DFT results

Q: What does r2SCAN meta-GGA give for LiBSe3 in P-1?
A: The E_f is -0.50 eV/atom.

Q: What does r2SCAN+rVV10 give for Cd1 Pu1 Rb2 S4 in P2/m, no. 10?
A: The E_f is -1.45 eV/atom.

Q: What does r2SCAN meta-GGA give for Y5 Zr1 in Amm2, no. 38?
A: The E_f is 0.09 eV/atom.

Task: estimate the r2SCAN+rVV10 result for Cl6 Hf1 K2 in P2_1/c, no. 14.
Answer: E_f -2.32 eV/atom
In the lab, Cl6 Hf1 K2 (Fm-3m) shows a formation enthalpy of -1957 kJ/mol (298 K).

Task: estimate the r2SCAN+rVV10 result for Ag1 Br3 Cs1 Tl1 in P2_1/m, no. 11.
Answer: E_f -1.09 eV/atom

Task: estimate the r2SCAN meta-GGA result for Mg1 Mn4 Pd15 in P4/mmm, no. 123.
Answer: E_f -0.38 eV/atom

Q: What does r2SCAN meta-GGA give for C3 P1 Ti4 in P6_3/mmc, no. 194?
A: The E_f is -1.06 eV/atom.

Task: estimate the r2SCAN meta-GGA result for Au1 Ge1 S3 Y1 in Cmcm, no. 63.
Answer: E_f -1.03 eV/atom

Task: estimate the r2SCAN+U result for Co2 O3 in Pbca, no. 61.
Answer: E_f -1.16 eV/atom

Task: estimate the r2SCAN meta-GGA result for ordered In0.0625Ga0.875Al0.0625 in Amm2, no. 38.
Answer: E_f 0.14 eV/atom

Task: estimate the r2SCAN meta-GGA result for Cu1 Gd2 S4 Tl1 in Cmcm, no. 63.
Answer: E_f -1.66 eV/atom

Q: What does r2SCAN meta-GGA give for Ca2 P1 Pt8 in Amm2, no. 38?
A: The E_f is -0.79 eV/atom.

Task: estimate the r2SCAN meta-GGA result for Bi1 Zn1 Zr6 in Pm-3, no. 200.
Answer: E_f -0.18 eV/atom

Task: estimate the r2SCAN meta-GGA result for ScTaPd14 in P4/mmm.
Answer: E_f -0.38 eV/atom

Task: estimate the r2SCAN meta-GGA result for Cu1 Ga2 Y1 in Cmcm, no. 63.
Answer: E_f -0.60 eV/atom

Q: What does r2SCAN+U give for Fe3 Mo1 O12 Sr4 in Im-3m, no. 229?
A: The E_f is -2.44 eV/atom.

Q: What does r2SCAN meta-GGA give for Sr2AlTiS5 in Cmc21?
A: The E_f is -1.90 eV/atom.

Q: What does r2SCAN+rVV10 give for SrTeCl6 in R-3?
A: The E_f is -1.53 eV/atom.

Q: What does r2SCAN+rVV10 give for C15H12Cl2N2O2 in P-1, no. 2?
A: The E_f is -0.11 eV/atom.

Task: estimate the r2SCAN+rVV10 result for C12H11HgI2N9O in P-1, no. 2.
Answer: E_f -0.03 eV/atom

Q: What does r2SCAN meta-GGA give for Al1 Ca1 Si1 Zn2 in Imm2, no. 44?
A: The E_f is -0.37 eV/atom.

Q: What does r2SCAN meta-GGA give for Bi1 O2 Pu1 Y1 in I4mm, no. 107?
A: The E_f is -2.76 eV/atom.

Q: What does r2SCAN+U give for LiCuScF6 in P42nm?
A: The E_f is -3.22 eV/atom.

Q: What does r2SCAN+rVV10 give for C10H10Ag3N3O12S2 in Pc, no. 7?
A: The E_f is -0.49 eV/atom.